First-principles data

reaction RuO(Cp)* → RuO* + (Cp)* on Ru(10-11) by r2SCAN+rVV10//rev-vdW-DF2 (remark: the same calculation in rev-vdW-DF2 missed its lab check; DFT didn't follow the whole path) -> activation energy from the adsorbed reactant 0.79 eV
Si(111), with one H on each top Si atom, etch step (*Si)GeH2F → *SiH + GeHF(g) (GeHF leaving), 1.15 nm² cell by rev-vdW-DF2//r2SCAN+rVV10 (remark: r2SCAN+rVV10 missed its lab check on barriers; a higher saddle may lie on the way; other bonds change too; the products lie above the transition state; the saddle covers only a later part of the step) -> activation energy Ea 0.93 eV, max_(i<j) (Ej − Ei) along the reaction path, including desorption 1.33 eV
Cu (111), bare, reaction Hf(NMe2)4 → C8H23HfN4* + H* (by C-H scission; Hf(NMe2)4 = tetrakis(dimethylamido)hafnium) at a full inhibitor layer of 1-octanethiol (bound by OctSH → C8H17S* + ½ H2; 6.1 per nm²), less one molecule per cell,, in-plane cell area 1.48 nm², pressure of the gas 10 Pa by transition-state theory on r2SCAN+rVV10 (remark: not checked against measurements; from a constrained structure, not a true saddle; with estimated vibrations) -> Arrhenius activation energy referenced to the adsorbed state at 250 °C 4.45 eV, log10(ν / s⁻¹) of the reaction out of the adsorbed state at 250 °C 9.9, log10 of the surface reaction rate constant relative to the adsorbed state, k in s⁻¹, T = 250 °C -32.9, log10 of the reactive sticking probability at 250 °C -47.3
α-cristobalite SiO2(101) with 4.9 NH2 per nm², band of the symmetric N-H stretch of weakly hydrogen-bonded NH2 bonded to Si (the higher in wavenumber of 2 such; 4 modes per cell), 1.6 nm² cell by rev-vdW-DF2 (remark: not checked against measurements; one of several forms of this termination) -> absolute IR intensity A per cell (E-field perpendicular to the surface) 0.3 km/mol
dipolar dissociation (DD) channel e⁻ + SnCl2(NH2)2 → Cl⁻ + [SnCl(NH2)2]⁺ + e⁻ (gas phase) by ωB97M-V//ωB97X-D3(BJ) (remark: not checked against measurements) -> 0 K thermochemical threshold energy 7.48 eV
zirconium diboride (ZrB2) (No. 191), Ni diffusing by the vacancy mechanism, occupying the Zr lattice site, associated with a missing Zr atom by RPBE on r2SCAN geometries (remark: the same calculation in r2SCAN missed its lab check; may not be converged with the cell's size; an upper bound; a lower path may be missing) -> activation energy of diffusion at a fixed vacancy concentration 4.08 eV
a-InGaZnO4 model prepared by cooling at 3 K/ps, O atom (bonded to 1 Ga and 2 Zn at 1.81 to 1.89 Å), defect-free, melt-quenched sample 4 by r2SCAN with semicore states (remark: such values missed their lab check; a learned potential made the glass) -> C_Q(¹⁷O) 4.55 MHz
wurtzite gallium nitride, Si replacing N, spin-polarized, total moment 0 μB at charge state +3 and 1 μB at charge state +2 by HSE06 + one-dimensional multiphonon theory (remark: it has rearranged away from the named sites; one charge is never the lowest (negative U); the same atoms are lower as another defect; from an extrapolated curve; other routes probably dominate; such values missed their lab check badly, and real capture can be far faster) -> electron capture cross section by direct multiphonon emission at 300 K for the defect in charge state +3 4.6e-21 cm², electron capture cross section by direct multiphonon emission at 150 K for the defect in charge state +3 9.8e-22 cm², electron capture cross section by direct multiphonon emission at 450 K for the defect in charge state +3 2.2e-20 cm², Cn (300 K, direct multiphonon capture, defect charge q = +3 before capture) 1.2e-13 cm³/s, Eσ for electron capture near 300 K, initial charge state q = +3 0.09 eV
isolated system of one neutral fluorine atom and one neutral zirconium atom, lowest electronic state found, unrestricted calculation by scalar-relativistic r2SCAN -> ⟨S²⟩(R = 1 Å) 3.75, ⟨S²⟩(R = 1.1 Å) 3.75, ⟨S²⟩(R = 1.2 Å) 3.75, ⟨S²⟩(R = 1.3 Å) 0.77, ⟨S²⟩(R = 1.4 Å) 0.77, ⟨S²⟩(R = 1.5 Å) 3.75
bridged organosilica glass (SiCOH) with 25% CH2 and 75% O bridges (simulated as Si32C16O48H32), one CO molecule, at the bottleneck of one cell, ring of 7 Si, 1 C and 6 O atoms, centered 2.02 Å from the nearest atom of the unperturbed glass, shortest contact O–H 2.13 Å by r2SCAN+rVV10 (remark: the glass is a bond-switching model) -> length of the activated jump 5.2 Å, maximum net displacement of a glass atom in the jump over the barrier 1.4 Å, diffusion barrier of that individual hop from its less stable site, with coarser settings 0.89 eV, single-hop migration barrier from the deeper site (coarser settings) 1.29 eV
amorphous HfO2 with 6.7 OH per nm², inhibitor layer of phenylphosphonic acid (bound by PhPO3H2 + OH* → PC6H5O3* + H* + H2O), 1.19 nm² cell by HSE06-D3(BJ)//r2SCAN+rVV10 (remark: r2SCAN+rVV10 missed its lab check on layers' densities and losses; one patch of a glass that a learned potential made; the first product reacted further) -> saturation density of molecules, until sites are exhausted or further molecules bind over 1.0 eV more weakly than the first 2.5 molecules per nm²
bare (111)-oriented rhodium surface, Si atom (in ISi; bonded to I, and to 3 Rh of the surface) of reacted SiI4 (split into ISi (on Rh) and 3 × I (on Rh)), θ = 1.01 nm⁻² by r2SCAN ΔSCF on r2SCAN+rVV10 geometries (remark: its lab check passed, but had no case like this; other products may be lower) -> binding energy of the Si 2p3/2 photoemission line (zero at the Fermi level, calibrated using one measured line) 99.37 eV
fluorite calcium fluoride, Sn replacing Ca by DD-RSH-CAM (remark: a further charge may be stable) -> q_max (stable charge states) 2 e, lower limit of the stable charge states -4 e
isolated system of one neutral strontium atom and one neutral tin atom, state: lowest found, ratio: interaction energy / unscreened nuclear repulsion energy by scalar-relativistic r2SCAN (remark: not checked against measurements) -> screening function at r = 1.3 Å 0.00345, screening function at r = 1.4 Å 0.00257, screening function at r = 1.5 Å 0.00191, screening function at r = 1.6 Å 0.00141, screening function at r = 1.8 Å 0.000759, screening function at r = 2 Å 0.000399
aqueous cleavage of the Si-Cl bond of Si(OSiH3)2(OH)-Cl (a cluster model of SiO2 with leftover Cl) by water, pure water, 3 explicit water molecules added, via the associative pathway by ωB97M-V/SMD//B3LYP-D4 (remark: this method missed its lab check) -> gas-phase electronic component of the free-energy barrier at 25 °C -2.1 kJ/mol, implicit solvation term in ΔG‡ (25 °C) -12.7 kJ/mol, ZPE correction to the activation free energy at 25 °C 9.4 kJ/mol, thermal enthalpy correction to ΔG‡ (excluding ZPE) at 25 °C -1.2 kJ/mol, activation entropy term −TΔS‡ at 25 °C 48.5 kJ/mol
bare (0001) β-Si3N4, Si atom (in SiH3; bonded to 3 H, and to N of the surface) of reacted SiH4 (split into SiH3 (on N and Si) and H (on Si)), θ = 0.67 nm⁻² by PBEsol ΔSCF on r2SCAN+rVV10 geometries (remark: not checked against measurements; the surface is metastable, as it has a lower form; other products may be lower) -> ΔBE(Si 2p3/2) vs. gas-phase SiH4 (reference Si bonded to 4 H) 0.26 eV